[PBEsol on HSE06 geometries] IGZO (P2/m, monoclinic), (N(O) + Sn(Ga)) complex, Ga and Zn ordered in rows, charge +1, spin 1/2, on the O site with 2 Ga and 2 Zn at a mean 2.03 Å, about C1 symmetry, nucleus: Ga with 4 O at 1.86 to 2.23 Å and 1 N at 1.92 Å, 1.92 Å from the atom with the most spin (remark: the isotropic part lacks core polarization): isotropic hf interaction constant a of ⁶⁹Ga = -88.5 MHz, ⁶⁹Ga anisotropic hyperfine parameter b (A∥ = a + 2b) = -0.66 MHz
[PBEsol on HSE06 geometries] wurtzite gallium nitride, (Mg(Ga) + v(Ga)) complex, charge -1, spin 3/2, about C1 symmetry, nucleus: Ga with 4 N at 1.89 to 1.97 Å, 1.89 Å from the atom with the most spin (remark: the isotropic part lacks core polarization): isotropic hf interaction constant a of ⁶⁹Ga = -32.8 MHz, ⁶⁹Ga anisotropic hyperfine parameter b (A∥ = a + 2b) = 0.47 MHz
[r2SCAN on HSE06 geometries] monoclinic gallium oxide, (Mg(Ga) + H(i)) complex, charge +1, spin 1/2, on the Ga site with 6 O at a mean 2.00 Å, about C1 symmetry, nucleus: Ga with 4 O at 1.80 to 1.92 Å, 1.92 Å from the atom with the most spin (remark: the isotropic part lacks core polarization; in a test radical the isotropic part was over 25% off the all-electron value): isotropic hf interaction constant a of ⁶⁹Ga = -76.9 MHz, ⁶⁹Ga anisotropic hyperfine parameter b (A∥ = a + 2b) = 1.99 MHz
[r2SCAN on HSE06 geometries] α-quartz SiO2 (P3221), C on O's site next to Ga on Si's site, charge -1, spin 1, about C1 symmetry, nucleus: Ga with 3 O at 1.81 to 1.82 Å and 1 C at 1.89 Å, part of the defect, 1.89 Å from the atom with the most spin (remark: the isotropic part lacks core polarization; in a test radical the isotropic part was over 25% off the all-electron value): isotropic hf interaction constant a of ⁶⁹Ga = -121 MHz, ⁶⁹Ga anisotropic hyperfine parameter b (A∥ = a + 2b) = -5.14 MHz
[DD-PBE0 on HSE06 geometries] zinc-blende GaP (F-43m), vacancy of Ga, charge -2, spin 1/2, about C3v symmetry, nucleus: Ga with 4 P at 2.36 to 2.37 Å, 4.5 Å from the atom with the most spin, mean of 3 alike (remark: the isotropic part lacks core polarization): isotropic hf interaction constant a of ⁶⁹Ga = -8.90 MHz, ⁶⁹Ga anisotropic hyperfine parameter b (A∥ = a + 2b) = -0.26 MHz